Calculated properties

Crystal	Space group	System	Functional	Result
orthorhombic Ge2 Ta1 Ti1 (010) surface	Amm2	7.5 Å thick layer	r²SCAN	density of states within about 0.2 eV of the Fermi level 0.731 states/eV per atom
zincblende SnGe	-	neutral Ge vacancy (V$_\text{Ge}$), calculated in a cell of 32 atoms	GGA-PBE	density of states within about 0.4 eV of the Fermi level 0.271 states/eV per atom